Simulation summary

Calculations on Mo((CH3)3CN)2(C2H5)Cl adsorbed on Mo(110) with rev-vdW-DF2 (remark: this method missed its lab check; a bond is so stretched that an adsorbate may be little more than its pieces; some starts fell apart, so it may be short-lived) yield an E<sub>f</sub> [Mo(s)/CH<sub>4</sub>(g)/NH<sub>3</sub>(g)/HCl(g)/H<sub>2</sub>(g) references] of 2.66 eV.
With r2SCAN, we obtain for one N atom replacing one O atom in a-InGaZnO<sub>4</sub> at a reduced density of 4.75 g/cm³ (O site, pre-defect bonds 1.86/1.89 Å to Ga and 2.23 Å to In, E<sub>F</sub> = E<sub>C</sub>, vs. ½N<sub>2</sub> and ½O<sub>2</sub>) (remark: a learned potential made the glass; not checked against measurements, and a related check on crystals missed; one site in one model; includes a lasting rearrangement of the glass) a formation energy at charge +1 of 5.27 eV.
Calculations on RuO adsorbed on Ru(0001) precovered with 7.9 O per nm² (1.02 nm² cell) with rev-vdW-DF2 (remark: this method missed its lab check on clean surfaces) yield an energy of formation from Ru(s), H<sub>2</sub>O(g) and H<sub>2</sub>(g) of 2.53 eV and a ΔΔE_ads vs. clean surface (positive = weaker binding) of 1.31 eV.
With r2SCAN+rVV10//rev-vdW-DF2, we obtain for NH2 adsorbed on Rh(111) precovered with 1.9 (EtCp) per nm² (1.57 nm² cell) (remark: the same calculation in rev-vdW-DF2 missed its lab check on clean surfaces; the slab's lower magnetic state isn't used) a formation energy referenced to gas-phase NH<sub>3</sub> and H<sub>2</sub> of -0.31 eV.